DFT results

formula; space group; case; theory; remark; result
LiTi2(PO4)3; R-3c; holes; r2SCAN+SOC; -; "Seebeck coefficient at 300 K (doping 1e+18 per cm³) 603 μV/K; Seebeck coefficient at 300 K (doping 1e+19 per cm³) 405 μV/K; Seebeck coefficient at 300 K (doping 1e+20 per cm³) 214 μV/K; Seebeck coefficient at 300 K (doping 1e+21 per cm³) 72 μV/K"
Sn2CaO4; Imma; -; r²SCAN; -; mean longitudinal polar phonon 54 meV
cubic CaF2; -; valence-band holes; r2SCAN+SOC; -; "Seebeck coefficient at 900 K (doping 1e+18 per cm³) 920 μV/K; Seebeck coefficient at 900 K (doping 1e+19 per cm³) 722 μV/K; Seebeck coefficient at 900 K (doping 1e+20 per cm³) 524 μV/K; Seebeck coefficient at 900 K (doping 1e+21 per cm³) 329 μV/K"
YS2; P21/c; at 600 K; r²SCAN; -; "frequency below which heat is carried (50%) 67 cm-1; frequency below which heat is carried (90%) 168 cm-1"
U2Na2SiO8F2; I41/amd; CB electrons; HSE06+SOC; The electrons are so heavy that they may hop rather than move in bands, which the calculation assumes; "highest power factor over relaxation time (300 K) 7.7 ×10¹⁰ W/(m K² s); highest power factor over relaxation time (600 K) 6.0 ×10¹⁰ W/(m K² s); highest power factor over relaxation time (900 K) 4.6 ×10¹⁰ W/(m K² s)"
SnGa2Te; I-42d; valence-band holes; r2SCAN+SOC; The undoped crystal's own electrons and holes change the coefficient by 10 μV/K or more up to 10¹⁹ per cm³ at 600 K and up to 10¹⁹ at 900 K, and the second set's often at heavier doping and lower temperature too. Those values, of which some even have their sign reversed, hang on the gap, and on giving electrons and holes the same relaxation time. r2SCAN usually makes a gap too narrow. HSE06 gives these bands a gap of 0.56 eV; "highest power factor over relaxation time (with a coefficient of at least 100 microvolt per K, 300 K) 4.5 ×10¹⁰ W/(m K² s); highest power factor over relaxation time (with a coefficient of at least 100 microvolt per K, 600 K) 19 ×10¹⁰ W/(m K² s)"
PdSe2O5; C2/c; -; r2SCAN+rVV10; -; "vibrational free energy (50 K) 67 meV/atom; vibrational free energy (100 K) 65 meV/atom; vibrational free energy (200 K) 54 meV/atom; vibrational free energy (298 K) 36 meV/atom; vibrational free energy (600 K) -56 meV/atom; vibrational free energy (1000 K) -232 meV/atom"
KAs4O6N3; P6/mmm; CB electrons; HSE06+SOC; -; "Seebeck coefficient at 900 K (doping 1e+18 per cm³) -620 μV/K; Seebeck coefficient at 900 K (doping 1e+19 per cm³) -424 μV/K; Seebeck coefficient at 900 K (doping 1e+20 per cm³) -245 μV/K; Seebeck coefficient at 900 K (doping 1e+21 per cm³) -135 μV/K"
MnNd4OSe6; P63mc; -; r2SCAN and PBEsol+U; -; highest polar longitudinal frequency 406 cm-1
Ga2YLaO6; Pmc21; -; r²SCAN; -; "elastic constant (C11) 288 GPa; elastic constant (C12) 145 GPa; elastic constant (C13) 136 GPa; elastic constant (C22) 324 GPa; elastic constant (C23) 130 GPa; elastic constant (C33) 276 GPa"
ScAg5F8; C2; -; r2SCAN+SOC; "The undoped crystal's own electrons and holes change the coefficient by 10 μV/K or more up to 10¹⁹ per cm³ at 900 K, and the second set's often at heavier doping and lower temperature too. Those values, of which some even have their sign reversed, hang on the gap, and on giving electrons and holes the same relaxation time. r2SCAN usually makes a gap too narrow. HSE06 gives these bands a gap of 2.71 eV; The holes are so heavy that they may hop rather than move in bands, which the calculation assumes"; undoped Seebeck coefficient (900 K) -710 μV/K
BiSrO3; C2/m; -; r²SCAN; -; mean longitudinal polar phonon 38 meV
GeO2; Pna21; -; r²SCAN; -; "strongest infrared line 839 cm-1; strongest infrared line's intensity 420 km/mol; total infrared intensity 1751 km/mol; highest polar longitudinal frequency 965 cm-1"
SrAl2Si2O8; C2/c; at 300 K; r²SCAN; -; "cubic forces at classical thermal displacements percent of harmonic 13; four phonon percent of heat carrying phonons scattering 15; tunnelling percent of conductivity 45"
Cr3InMg2S8; R-3m; -; r²SCAN; -; "vibrational free energy (50 K) 45 meV/atom; vibrational free energy (100 K) 43 meV/atom; vibrational free energy (200 K) 31 meV/atom; vibrational free energy (298 K) 10 meV/atom; vibrational free energy (600 K) -96 meV/atom; vibrational free energy (1000 K) -294 meV/atom"
BiBaAsO6; P312; at 300 K; r²SCAN; -; "frequency below which heat is carried (50%) 56 cm-1; frequency below which heat is carried (90%) 140 cm-1"
GaBiCaB2O7; Cmm2; valence-band holes; HSE06+SOC; -; "Seebeck coefficient at 600 K (doping 1e+18 per cm³) 750 μV/K; Seebeck coefficient at 600 K (doping 1e+19 per cm³) 551 μV/K; Seebeck coefficient at 600 K (doping 1e+20 per cm³) 354 μV/K; Seebeck coefficient at 600 K (doping 1e+21 per cm³) 168 μV/K"
MoZr2Ba3O9; C2/m; -; r2SCAN+U; -; "rms displacement at 298 K (Ba, a) 0.081 Å; rms displacement at 298 K (Ba, b) 0.081 Å; rms displacement at 298 K (Ba, c) 0.081 Å; rms displacement at 298 K (Zr, a) 0.054 Å; rms displacement at 298 K (Zr, b) 0.055 Å; rms displacement at 298 K (Zr, c) 0.055 Å"
PdGdKO3; C2/m; -; r2SCAN and HSE06; -; "strongest infrared line 685 cm-1; strongest infrared line's intensity 1068 km/mol; total infrared intensity 3757 km/mol; highest polar longitudinal frequency 776 cm-1"
Ba2ScAsO6; Fm-3m; at 300 K; r²SCAN; -; "lattice thermal conductivity 10 W/(m K); isotopically pure lattice thermal conductivity 10 W/(m K); lattice thermal conductivity in 100 nm grains 5.8 W/(m K); lattice thermal diffusivity 3.9 mm²/s; isochoric heat capacity 2.59 MJ/(m³ K); heat capacity weighted anharmonic linewidth percent of frequency 1.7"
Ge2SiO6; C2/c; -; r²SCAN; -; static dielectric constant 4.7
ZnPt5P; P4/mmm; -; r²SCAN; -; "plasma energy 4.4 eV; root mean square Fermi speed 0.52 ×10⁶ m/s; coupling weighted logarithmic mean phonon energy 11 meV; coupling weighted root mean square phonon energy 15 meV; lambda times mean square phonon energy 76 meV²; phonon energy below which half of lambda lies 10 meV"
pyrite-type CdS2; Pa-3; at 300 K; r²SCAN; -; "cubic forces at classical thermal displacements percent of harmonic 20; four phonon percent of heat carrying phonons scattering 11; tunnelling percent of conductivity 7"
Cu5O10As2; P-1; at 300 K; r²SCAN; -; "frequency below which heat is carried (50%) 50 cm-1; frequency below which heat is carried (90%) 204 cm-1"